Simulation summary

Crystal & Symmetry & Case & Method & Remark & Result \\
\hline
Si(100)-(2×1), with one F on each dimer atom & - & etch step (*Si)2(*SiF)SiF + F2(g) → (*Si)(*SiF)SiF2 + *SiF (F2 breaking the Si-Si back bond; doped with P; P in place of a subsurface Si, two bonds from the site), 1.18 nm² cell & r2SCAN+rVV10 & not checked against measurements; a state is metallic, and so sensitive to the k-mesh; for very heavy doping, and the dopant's effect is uncertain by about 0.1 eV & reaction energy (from the separated reactants to the product) -7.19 eV \\
amorphous oxide of In and Zn in the atomic ratio 2:1 & - & Zn atom (neighbours O at 1.97, 1.99, 2.05, 2.09 and 2.43 Å; nearest metal In at 2.91 Å; 3.1 Å from the defect) at an O vacancy (charge +2; the missing O was bonded to 2 In and 1 Zn; nearest metals Zn at 1.5 Å, In at 2.1 Å, Zn at 2.7 Å, In at 2.9 Å and Zn at 3.1 Å) & LAK ΔSCF on r2SCAN geometries & not checked against measurements; a learned potential made the glass; without the cell's charged background, about 0.2 eV higher per unit of positive charge & core-level Zn 2p binding-energy shift (relative to its element's mean in the defect-free film) -0.14 eV \\
monoclinic HfO$_2$ & P2$_1$/c & Nb$_\text{Hf}$–Ca$_\text{Hf}$, charge -2, spin 1/2, about C1 symmetry, nucleus: Hf with 7 O at 2.05 to 2.24 Å, 3.41 Å from the atom with the most spin & r2SCAN on HSE06 geometries & - & net spin on the atom (in its Voronoi cell) 0.007 electrons \\
a shorted capacitor of tetragonal (P4mm) PbTiO3 (001) between Cu(001) electrodes & - & 17 cation planes thick, ending in TiO2, fcc Cu strained to fit the film, abrupt single-domain model & RPBE on r2SCAN+rVV10 geometries & not checked against measurements; the electrode is strained by up to 8.7%; carriers spilled into the film in r2SCAN+rVV10, so barriers and fields reflect a pinned band edge, not the interface & out-of-plane electric field in the film (negative if it opposes the polarization) -2.9 MV/cm \\
amorphous oxide of In and Ga in the atomic ratio 1:1 & - & O atom (neighbours In at 2.04 Å (which has 5 O), In at 2.05 Å (5 O), In at 2.22 Å (5 O); 2.55 Å from the defect) at an O vacancy holding one H (charge -1; as H on metal; the missing O was bonded to 3 In and 1 Ga; nearest metals In at 1.6 Å, Ga at 1.7 Å, In at 2.4 Å, In at 2.4 Å and Ga at 3.6 Å) & HSE06 ΔSCF on r2SCAN geometries & not checked against measurements; a learned potential made the glass; metals trap two of the electrons, and in HSE06 such forms are almost never as stable as charge +1; without the cell's charged background, about 0.2 eV higher per unit of positive charge & core-level O 1s binding-energy shift (relative to its element's mean in the defect-free film) -0.67 eV \\
C & Fd-3m & Ag on C's site, charge -2, spin 1/2, about Cs symmetry, nucleus: C with 3 C at 1.48 to 1.49 Å and 1 Ag at 1.91 Å, with the most spin & r2SCAN on HSE06 geometries & in a test radical the isotropic part was over 25% off the all-electron value & isotropic ¹³C hyperfine coupling a 84.2 MHz; axial ¹³C hyperfine coupling b (A∥ = a + 2b) 45.5 MHz \\
bare GaAs(110) & - & surface As atom (bonded to H and 3 Ga; 0.4 Å below the adsorbate-free surface's top heavy atom) beside the adsorbed product of the step H2O → OH* + H* (H2O dissociates at a bond to H), coverage 0.74 per nm² & r2SCAN ΔSCF on r2SCAN+rVV10 geometries & its lab check passed, but had no case like this; its calibration, in a metal, may not carry over; the product may have lower forms & core-level As 3d5/2 binding energy (from the vacuum level of the adsorbate-free surface, calibrated to one measured line) 46.29 eV \\
GeO2 on Ge(001) & - & Ge atom (bonded to 1 O at 1.76 Å and 3 Ge at 2.52 to 2.67 Å; 1.4 Å from the defect's centre; 1.4 Å into the Ge from the interface) at an O vacancy (charge 0; 0.9 Å into the Ge from the interface) in a stack & PBEsol ΔSCF on HSE06 geometries & atoms' shifts narrowly missed their lab check; one small model of the interface & core-level Ge 2p binding-energy shift (relative to the same atom without the defect) -0.29 eV; initial-state part of the Ge 2p shift (relative to the same atom without the defect) 0.09 eV; final-state (screening) part of the Ge 2p shift (relative to the same atom without the defect) -0.38 eV \\
W(CH$_3$)$_6$ adsorbed on the W-precovered (18.5 nm⁻²), Si-terminated (112) surface of tetragonal WSi$_2$ & - & supercell area of 1.24 nm² & rev-vdW-DF2 & an adsorbed state may be short-lived; it may split as it lands; the layer is metastable & shortest bond from adsorbate W to surface W 2.72 Å; shortest bond from adsorbate C to surface W 2.18 Å; shortest bond from adsorbate H to surface W 2.01 Å; longest W-C bond length within the adsorbate 2.54 Å; longest C-H bond length within the adsorbate 1.17 Å; longest W-H bond length within the adsorbate 2.09 Å \\
amorphous 1:4:1 indium-gallium-zinc oxide & - & O atom (bonded to 2 Ga and 2 Zn; 3.41 Å from the defect) at interstitial H (charge +1; as a hydroxyl; nearest metals Ga at 2.4 Å, Ga at 2.4 Å, Zn at 2.4 Å, Ga at 2.8 Å and Zn at 3.1 Å) & r²SCAN & not checked against measurements; a learned potential made the glass; without the cell's charged background, about 0.2 eV higher per unit of positive charge; with the core hole its sign may differ & initial-state O 1s binding-energy shift (relative to its element's mean in the defect-free film) 0.52 eV; initial-state O 1s binding-energy shift (relative to the same atom without the defect) 0.17 eV \\
bare Ge(100) p(2×2) surface with tilted dimers & - & Al atom (in C2H6Al; bonded to 2 C, and to 2 Ge of the surface) of the adsorbed product of the step AlMe3 → AlMe2* + Me*, adsorbate coverage of 0.78 per nm² & r2SCAN+rVV10 & the product may have lower forms & bond length Al-C 1.96 Å; shortest bond length Al-Ge (to the surface) 2.60 Å; longest bond length Al-Ge (to the surface) 2.71 Å; height above the adsorbate-free surface's top heavy atom 1.6 Å \\
V_O–2H complex near the HfO$_2$/Si(001) interface & - & 1.1 Å inside the amorphous HfO$_2$ layer from interface 1, the top (001) Si face & HSE06 & one site in one model & net spin moment (charge state +1) 1 μB; largest Hirshfeld spin of one atom, on Si (charge state +1) 0.28 μB \\
amorphous oxide of In and Zn in the atomic ratio 1:2 & - & O atom (bonded to 2 In and 2 Zn; 3.31 Å from the defect) at an O vacancy (charge +2; the missing O was bonded to 3 Zn; nearest metals Zn at 2.1 Å, Zn at 2.2 Å, Zn at 2.8 Å, Zn at 2.8 Å and Zn at 3.2 Å) & r²SCAN & not checked against measurements; a learned potential made the glass; without the cell's charged background, about 0.2 eV higher per unit of positive charge; with the core hole its sign may differ & initial-state O 1s binding-energy shift (relative to its element's mean in the defect-free film) 0.59 eV; initial-state O 1s binding-energy shift (relative to the same atom without the defect) 0.28 eV \\
amorphous 1:2:1 indium-gallium-zinc oxide & - & Ga atom (bonded to 4 O; 3.66 Å from the defect) at an O vacancy holding one H (charge +1; as H on metal; the missing O was bonded to 1 In and 2 Ga; nearest metals Ga at 1.6 Å, Ga at 2.8 Å, In at 2.8 Å, In at 2.9 Å and Zn at 3.2 Å) & HSE06 on r2SCAN geometries & such values missed their lab check; a learned potential made the glass & quadrupole coupling C_Q of ⁷¹Ga 15.4 MHz \\
bare (101) surface of anatase TiO$_2$ & - & reaction AlMe2(OiPr) → AlMe(OiPr)* + Me* (dissociative adsorption), cell area 1.16 nm² & r2SCAN+rVV10 & - & length of the new Al-O bond in the product 1.82 Å; length of the new C-Ti bond in the product 2.08 Å \\
the reaction Ru(acac)2(CO)2* → Ru(acac)2(CO)* + CO* on Ru(0001) precovered with 23.9 B per nm² & - & 1.59 nm² cell, acac: acetylacetonate & RPBE//rev-vdW-DF2 & the surface itself rearranges; the barrier may be too high, as the path starts above the reactants' lowest state; the saddle has no imaginary mode on a rigid slab; the search may have missed a lower arrangement of the layer; the reactant is unbound in this method, so this means little & activation barrier from the adsorbed reactant 1.13 eV \\
Al(CH$_3$)$_3$* → Al(CH$_3$)$_2$* + CH$_3$* on Rh(211) with 7.5 CH$_3$/nm² preadsorbed & - & supercell area of 1.07 nm² & harmonic transition-state theory on rev-vdW-DF2 & this method missed its lab check on clean surfaces' barriers; an adsorbed state may be short-lived; it may split as it lands; the layer rearranges into a higher form than its reference, and a lower one may exist; may be too fast, as any rise to the separated fragments isn't counted & log10 of the forward rate constant in s⁻¹ (200 °C) -1.0; log10 of the forward rate constant in s⁻¹ (300 °C) 0.8; log10 of the forward rate constant in s⁻¹ (400 °C) 2.1 \\
fluorinated monoclinic ZrO2(-111), with 18.0 F per nm² & - & ligand transfer F* + AlCl(CH3)2 → CH3* + AlFCl(CH3), which hands CH3 to a top Zr atom (originally bonded to 5 F and 3 O; already with 2 CH3 in place of as many F), 1.33 nm² cell & HSE06-D3(BJ)//r2SCAN+rVV10 & not checked against measurements; a surface atom is also pulled from its site; the starting surface has a lower form; the surface is metastable, as it has a lower form & reaction energy (from the separated reactants to the separated products) 1.17 eV; reaction energy (from the separated reactants to the adsorbed products, before desorption) -1.10 eV; desorption energy of the gaseous product 2.27 eV \\
amorphous Ga2O3 & - & Ga atom (bonded to 4 O; 3.01 Å from the defect) at an O vacancy holding two H (charge +2; as one H on metal and a hydroxyl; the missing O was bonded to 3 Ga; nearest metals Ga at 1.8 Å, Ga at 1.9 Å, Ga at 2.3 Å, Ga at 3.0 Å and Ga at 3.7 Å) & r²SCAN & not checked against measurements; a learned potential made the glass; without the cell's charged background, about 0.2 eV higher per unit of positive charge; with the core hole its sign may differ & initial-state Ga 1s binding-energy shift (relative to its element's mean in the defect-free film) 0.41 eV; initial-state Ga 1s binding-energy shift (relative to the same atom without the defect) 0.16 eV \\
amorphous 10:1:1 indium-gallium-zinc oxide & - & In atom (bonded to 6 O; 3.80 Å from the defect) at an O vacancy (charge +2; the missing O was bonded to 2 In and 1 Zn; nearest metals In at 2.4 Å, Zn at 2.5 Å, In at 2.6 Å, In at 3.3 Å and In at 3.6 Å) & r²SCAN & such values missed their lab check, which had only other elements; a learned potential made the glass; the structure isn't a minimum in HSE06; includes a lasting rearrangement of the glass & quadrupole coupling C_Q of ¹¹⁵In 129 MHz; field-gradient asymmetry η 0.75 \\
amorphous 1:3:6 indium-gallium-zinc oxide & - & O atom (bonded to 1 In and 2 Zn; 2.87 Å from the defect) at an O vacancy holding one H (charge +1; as H on metal; the missing O was bonded to 4 Zn; nearest metals Zn at 1.8 Å, Zn at 2.1 Å, Zn at 2.7 Å, Zn at 2.8 Å and Ga at 3.5 Å) & LAK on r2SCAN geometries & such values missed their lab check; a learned potential made the glass & quadrupole coupling C_Q of ¹⁷O 4.30 MHz \\
amorphous HfO$_2$ film on amorphous InGaZnO$_4$ & - & In atom (bonded to 5 O at 2.03 to 2.29 Å; 2.7 Å from the defect's centre; 1.3 Å into the amorphous InGaZnO4 from the interface) at an O vacancy (charge +2; 2.4 Å into the amorphous InGaZnO4 from the interface) in a stack & PBEsol ΔSCF on HSE06 geometries & atoms' shifts narrowly missed their lab check; one small model of the interface; includes a wider rearrangement of the stack; atoms move off their sites & core-level In 3d binding-energy shift (relative to the same atom without the defect) 0.48 eV; initial-state part of the In 3d shift (relative to the same atom without the defect) 0.49 eV; final-state (screening) part of the In 3d shift (relative to the same atom without the defect) -0.01 eV \\
amorphous oxide of Ga and Zn in the atomic ratio 5:1 & - & O atom (of a hydroxyl; neighbours Ga at 1.96 Å (which has 5 O), Ga at 1.97 Å (5 O); H at 1.005 Å; 1.01 Å from the defect) at interstitial H (charge +1; as a hydroxyl; nearest metals Ga at 2.3 Å, Ga at 2.4 Å, Ga at 2.5 Å, Ga at 2.6 Å and Ga at 3.4 Å) & LAK ΔSCF on r2SCAN geometries & a learned potential made the glass; includes a lasting rearrangement of the glass; without the cell's charged background, about 0.2 eV higher per unit of positive charge & core-level O 1s binding-energy shift (relative to its element's mean in the defect-free film) 1.06 eV \\
a-ZrSiO$_4$ & - & reaction Zr-O + NH3 → Zr-NH2 + H-O of one molecule with one Zr-O bond, for one 2.24 Å Zr–O linkage taken as typical, its attacked Zr having 6 bonds to O and its outgoing O having 1 to Si and 2 to Zr, at 106° and 129° to the linkage & r2SCAN on r2SCAN+rVV10 geometries & the same calculation in r2SCAN+rVV10 missed its lab check on reaction energies; a learned potential made the glass; other bonds change too; the search is unsure in glasses with a metal; the attacked bond doesn't fully break & reaction energy (from the free gas and the empty glass, negative if favourable) 1.46 eV \\
bare Ni(111) & - & ordered monolayer of the thiol C12H10S (R-SH → RS* + ½ H2, R = biphenyl-4-yl) & r2SCAN+rVV10 on rev-vdW-DF2 geometries & this kind of calculation missed its lab check & packing density with the lowest energy per molecule (out of 3.21, 3.85 and 4.81) 3.21 molecules/nm² \\
Me-amd loss from adsorbed Al(Me-amd)(C$_2$H$_5$) on Al-terminated Ni$_2$Al$_3$(10-11), giving adsorbed Al(C$_2$H$_5$) and adsorbed Me-amd & - & Me-amd: N,N'-dimethylacetamidinate & harmonic transition-state theory on r2SCAN+rVV10//rev-vdW-DF2 & the same calculation in rev-vdW-DF2 missed its lab check on barriers; DFT didn't follow the whole path & log10 of the forward rate constant in s⁻¹ (200 °C) 1.9; log10 of the forward rate constant in s⁻¹ (300 °C) 4.0; log10 of the forward rate constant in s⁻¹ (400 °C) 5.4; log10 of the backward rate constant in s⁻¹ (300 °C, per site at unit coverages) 2.1 \\
gaseous 1-C6H12 & - & name: 1-hexene & G0W0@ωB97X-D3(BJ)//ωB97X-D3(BJ) & not checked against measurements & binding energy of occupied level 11 (counted from the highest, with levels of like energy grouped) 20.9 eV; binding energy of occupied level 12 (counted from the highest, with levels of like energy grouped) 23.0 eV; binding energy of occupied level 13 (counted from the highest, with levels of like energy grouped) 24.5 eV; binding energy of occupied level 14 (counted from the highest, with levels of like energy grouped) 25.6 eV \\
Nd-substituted polar orthorhombic HfO$_2$ with Nd on 6.25% of cation sites and 1.56% of the O sites vacant to compensate it & - & (111) film, 0% biaxial strain, Hf$_{30}$Nd$_2$O$_{63}$ SQS cell, homogeneous polarization switching via Pbcm with O crossing the cation planes & HSE06 on r2SCAN+rVV10 geometries & 4f levels left out & calculated band gap (at the transition state) 4.95 eV \\
clean TiN(100) surface after addition of 22.4 H/nm² & - & recoil ejection of NH3 from the surface, single trajectory, recoil energy 1.163 eV, whole NH$_3$ group kicked along the outward surface normal, 1 N–Ti bond to the surface, group's N atom 0.64 Å below the topmost atom, 0.71 nm² cell, 0 K & r2SCAN molecular dynamics & may be off, as the trajectory didn't conserve energy well & rise of the NH3 (at 14.8 fs) 0.50 Å; rise of the NH3 (at 34.3 fs) 1.01 Å; rise of the NH3 (at 59.8 fs) 1.52 Å; rise of the NH3 (at 88.3 fs) 2.00 Å; rise of the NH3 (at 119.8 fs) 2.51 Å \\
Mg interfacial diffusion along the coincidence boundary between Cu(111) and 3C-SiC(111) terminated by Si & - & 13:9 coincidence cell, rotation angle 13.9°, SiC strained by -1.4% and -1.4% & PBEsol & the same calculation in r2SCAN missed its lab check; an idealized interface & energy of the substitutional Mg above the most stable state of Mg there 0.00 eV; energy of the pair of substitutional Mg and a vacancy on Cu sites above the most stable state of Mg there 0.89 eV \\
amorphous 2:3:1 indium-gallium-zinc oxide & - & Zn atom (neighbours O at 1.90, 1.92, 2.01 and 2.08 Å; nearest metal Ga at 3.01 Å; 2.35 Å from the defect) at an O vacancy (charge +2; the missing O was bonded to 2 In, 1 Ga and 1 Zn; nearest metals In at 2.3 Å, Zn at 2.3 Å, In at 2.9 Å, Ga at 2.9 Å and Ga at 3.4 Å) & HSE06 on r2SCAN geometries & such values missed their lab check; a learned potential made the glass & quadrupole coupling C_Q of ⁶⁷Zn 27.2 MHz; field-gradient asymmetry η 0.87 \\
wurtzite AlN with Ca on 6.25% of the cation sites and compensating vacancies on 2.08% of the N sites & - & stress-free, one quasi-random Al45Ca3N47 cell, lowest unconstrained path found for polarization reversal in 48 formula units & LDA & not checked against measurements & switching barrier 75.5 meV per formula unit \\